First-principles data

Calculations on the aqueous reaction H3PO4 + In(OH)2(NHInCl2(H2O))(H2O) → P(O)(OH)2(OInCl2(H2O)) + In(OH)2(NH2)(H2O) (solutes in molecular (undissociated) form, 1 M in pure water, implicit solvation only) with ωB97M-V/C-PCM//B3LYP-D4 (remark: checked against only a few measurements) yield a ΔG at 25 °C of -28.6 kJ mol⁻¹.

With LC-ωPBE-D3(BJ)/SMD//B3LYP-D4, we obtain for the transformation of H₃PO₄ plus Si(OH)₃(NHSiF₃) into Si(OH)₃(NH₂) plus SiF₃(OP(O)(OH)₂) under aqueous conditions (solutes in molecular (undissociated) form, 1 M in pure water, implicit solvation only) (remark: checked against only a few measurements) a ΔG at 25 °C of -5.2 kJ mol⁻¹.